Computed values

| Compound | Symmetry | Functional | Result |
|---|---|---|---|
| In2Rh2Mg | P4/mbm | r2SCAN | R(450 nm) 40 %; R(550 nm) 49 %; R(633 nm) 50 %; R(650 nm) 51 % |
| Al3Ru4P | Pmmm | r2SCAN | spectral width of the hyperbolic regime 0.00 eV; average interband contribution to Im(ε) in the 800–2500 nm range 10 |
| Rb2TeCl2F4 | I4/mmm | r2SCAN+rVV10 | electron effective mass along the c axis 0.47 m₀ |
| Ag2Zr3 | I4/mmm | r2SCAN | volume 21 Å3/atom |
| C5H13N3O5 | P2_1 | r2SCAN+rVV10 | energy above the convex hull 259 meV per atom; crystal binding energy relative to isolated atoms 4.21 eV per atom; ρ_calc 1.53 g cm⁻³ |
| Ga2Cu2PdLa | Cmmm | r2SCAN | color coordinate L* 77; CIE 1976 a* coordinate 2; b* (CIELAB color) 7; chroma C* 8 |
| Ga3AuLa3 | C2/m | r2SCAN | ⟨V_Bader⟩(La) 25.2 Å³; ⟨V_Bader⟩(Au) 28.3 Å³; ⟨V_Bader⟩(Ga) 26.4 Å³ |
| CaSrAsI | R3m | r2SCAN+rVV10 | modulus of the calcium nuclear quadrupole coupling e²Qq/h 2.00 MHz; highest NQR transition frequency for Ca 0.429 MHz; principal component of the electric field gradient at the arsenic site 3.27 ×10²¹ V/m²; η of the EFG at As 0.00; modulus of the arsenic nuclear quadrupole coupling e²Qq/h 24.6 MHz; highest NQR transition frequency for As 12.3 MHz |